First-principles data

According to r2SCAN+rVV10, Th2LaAs3(131) (C2/m) has a WF of 2.93 eV.

At the r²SCAN level, the (11-3) surface of Ti6TaRe2 (C2/m) shows a WF of 4.50 eV.

According to r²SCAN, B2 ZnAg(110) has a WF of 4.66 eV.

According to r2SCAN+rVV10, the (10-10) surface of V2GaN (P63/mmc) has a WF of 3.99 eV.

According to r2SCAN+rVV10, Nd2SiS(100) (I4_1/amd) has a WF of 3.62 eV.

According to r²SCAN, Pd2Mo(015) (Immm) has a WF of 4.81 eV.

At the r²SCAN level, PdSrAs(11-24) (P6_3/mmc) shows a WF of 3.65 eV.

According to r²SCAN, Be26SbSe27(110) (F-43m) has a WF of 5.10 eV.

According to r²SCAN, NiFe3(111) (Cmmm) has a WF of 4.47 eV.

According to RPBE, the (100) surface of Fe3Sn4 (C2/m) has a WF of 3.87 eV.

According to r²SCAN, D019 PtCo3(20-21) (P6_3/mmc) has a WF of 4.84 eV.

According to PBEsol, Zr3Si(001) (P4_2/n) has a WF of 3.84 eV.

At the r²SCAN level, NbZr4C4(310) (I4/m) shows a WF of 3.53 eV.

According to r²SCAN, ReTa4As4(310) (I4/m) has a WF of 4.65 eV.

At the r²SCAN level, the (111) surface of Fe6GeSi (P4/mmm) shows a WF of 4.30 eV.

At the r²SCAN level, the (10-12) surface of Sc2Ir3Al (P-3m1) shows a WF of 4.33 eV.

According to r²SCAN, Al2AuTm(112) (Cmcm) has a WF of 4.12 eV.

At the r²SCAN level, Nb2HfC3(10-12) (P-3m1) shows a WF of 3.50 eV.

According to r²SCAN, Ga2NiCa(041) (Cmcm) (spin polarisation off) has a WF of 3.53 eV.

At the r²SCAN level, Th3Si2(211) (P4/mbm) shows a WF of 3.16 eV.

At the r²SCAN level, TiNi2Si(110) (Fm-3m) (spin polarisation off) shows a WF of 4.21 eV.

According to r2SCAN+rVV10, the (110) surface of TiSb2 (I4/mcm) has a WF of 5.01 eV.

According to r²SCAN, Co2MoTa3(100) (Fmm2) (spin polarisation off) has a WF of 4.23 eV.

According to r²SCAN, the (11-20) surface of Hf5Pb3B (P63/mcm) has a WF of 4.32 eV.